Simulation summary

When K2SrZn2S4 (space group C2/m) is calculated with DFT (r2SCAN), the volume is 25.6 Å³ per atom. When neutral Mo$_{\mathrm{V}}$ in F$_6$MoV (space group R$\bar{3}$, #148) (32-atom supercell, elemental reference states) is calculated with DFT (PBEsol) (remark: doubtful: two programs disagree under PBEsol), the formation energy E$_f$ is 2.96 eV. When Hf$_{\mathrm{Zr}}$ (site 1 of 2) in Al$_2$Ir$_2$NiZnZr$_3$ (space group Cm, #8) (substituted fraction x = 1/9) is calculated with hybrid DFT (HSE06), the density of states within about 0.4 eV of the Fermi energy is 0.447 states/eV per atom. We ran MACE-MPA-0 (machine-learned potential) on neutral He$_{\mathrm{i}}$ in CaPb$_2$Te$_3$ (space group P$\bar{3}$m1, #164) (24-atom supercell, elemental reference states) and found that its formation energy E$_f$ is 0.48 eV. When neutral W$_{\mathrm{Mo}}$ in Mo$_2$S$_{10}$Sn$_2$W (space group P1, #1) (30-atom supercell, elemental reference states) is calculated with PET-OMAD-S (machine-learned potential) (remark: doubtful: it includes the strain energy of another functional's geometry), the formation energy E$_f$ is 0.22 eV. We ran rVV10 on Sn substituting for Cr in C15 NbCr2 (space group Fd-3m) (1 in 16) and found that its density of states within about 0.4 eV of the Fermi energy is 1.028 states/eV per atom. When a Fe$_4$RhZr$_5$(110) slab (space group P4/mmm, #123) (film 6.7 angstroms in thickness) is calculated with DFT (r2SCAN), the density of states within about 0.2 eV of the Fermi energy is 0.975 states/eV per atom, the spin polarization near the Fermi level is -41.25 % and the largest atomic spin magnetic moment is 2.612 μ_B. We ran MACE-MPA-0 (machine-learned potential) on Ga$_2$Nb$_2$Ti (space group P4/mbm, #127) and found that its Hill shear modulus is 87.54 GPa, its Hill-averaged Young's modulus is 222.3 GPa, its elastic modulus C$_{11}$ is 262.1 GPa, its elastic modulus C$_{12}$ is 87.54 GPa, its elastic modulus C$_{13}$ is 129.4 GPa and its elastic modulus C$_{33}$ is 230.0 GPa. We ran MACE-MPA-0 (machine-learned potential) on a neutral Zr vacancy in HfZrSe3Te (space group P-3m1) (36-atom cell, from the pure elements) (remark: doubtful: it includes the strain energy of another functional's geometry) and found that its formation energy E$_f$ is 4.81 eV. We ran DFT (r2SCAN) on a Ni$_2$PdPt(11$\bar{2}$0) slab (space group R$\bar{3}$m, #166) (film 5.3 angstroms in thickness) and found that its surface energy is 2.00 J/m^2. We ran MACE-MPA-0 (machine-learned potential) on AlCr$_5$ (space group P4/mmm, #123) (remark: without LO-TO splitting) and found that its ω$_{max}$(Γ) is 330 cm-1. We ran hybrid DFT (HSE06) on an isolated sheet of Hf$_2$S$_{10}$SnTi$_2$ and found that its electron affinity (EA) is 5.43 eV. When a (100)-oriented surface of trimanganese silicide (Mn$_3$Si) (space group Pmmn, #59) (film 8.2 angstroms in thickness) is calculated with DFT (PBEsol) (remark: doubtful), the ⟨d$_{NN}$⟩ is 2.396 Å, the slab thickness between the outermost nuclei is 6.442 Å and the shortest interatomic distance d$_{min}$ is 2.347 Å. When a BiLuO$_4$(001) slab (space group P2/c, #13) (film 5.4 angstroms in thickness) is calculated with HISS, the electron affinity (EA) is 5.53 eV. When neutral V$_{\mathrm{Ni}}$ (4-fold site) in La$_2$Ni$_3$Zn$_5$ (space group P$\bar{4}$m2, #115) (supercell size: 30 atoms) is calculated with hybrid DFT (HSE06), the density of states within about 0.4 eV of the Fermi energy is 0.433 states/eV per atom. We ran PBEsol+DMFT on monoclinic vanadium ditelluride and found that its largest local d moment surviving at long times in the paramagnet is 0.921 μ_B, its largest instantaneous d-electron local moment is 2.116 μ_B and its quasiparticle mass enhancement factor m*/m$_b$ is 1.657.